Simulation summary

r²SCAN gives the copper cadmium oxide Cu$_2$CdO$_4$ [I4$_1$/a] (remark: no self-trapped carrier was found) a self-trapping energy E$_{ST}$ of a hole of 0.00 eV.

r²SCAN+rVV10 predicts that the rubidium yttrium telluride RbYTe$_2$ [P6$_3$/mmc] (remark: no self-trapped carrier was found) has a self-trapping energy E$_{ST}$ of a hole of 0.00 eV.

r²SCAN+rVV10 predicts that Cd$_5$TeS$_4$ [I-4m2] (remark: no self-trapped carrier was found) has a self-trapping energy E$_{ST}$ of a hole of 0.00 eV.

r²SCAN gives MgBeSi2P4 [I-4] (remark: no self-trapped carrier was found) a self-trapping energy E$_{ST}$ of a hole of 0.00 eV.

r²SCAN gives the magnesium niobium nitride Mg$_2$NbN$_3$ [Cc] (remark: no self-trapped carrier was found) a self-trapping energy E$_{ST}$ of a hole of 0.00 eV.

r²SCAN gives K2NiF4-type Sr$_2$TiO$_4$ a self-trapping energy E$_{ST}$ of a hole of 0.52 eV and a hole polaron level depth (ε$_{pol}$ − E$_{VBM}$) of 1.59 eV.

r²SCAN+rVV10 predicts that SrAlSiN$_3$ [Cc] (remark: no self-trapped carrier was found) has a self-trapping energy E$_{ST}$ of a hole of 0.00 eV.

r²SCAN+rVV10 predicts that RbNdTe2 [R-3m] (remark: no self-trapped carrier was found) has a self-trapping energy E$_{ST}$ of a hole of 0.00 eV.